Compound  System  Method  Remark  Initial-state O 1s core-level binding energy shift relative to the O average in the defect-free film [eV]  Initial-state ΔBE(O 1s) vs. the same atom without the defect [eV]
low-density amorphous InGaZnO₄ (5.53 g/cm³)  O atom (bonded to 1 In and 2 Ga; 2.93 Å from the defect) at an O vacancy holding two H (charge 0; as two H on metals; the missing O was bonded to 2 In and 1 Zn; nearest metals In at 2.0 Å, Zn at 2.1 Å, In at 2.1 Å, Zn at 3.6 Å and Zn at 3.6 Å)  r2SCAN meta-GGA  not checked against measurements; a learned potential made the glass; with the core hole its sign may differ  -0.06  0.02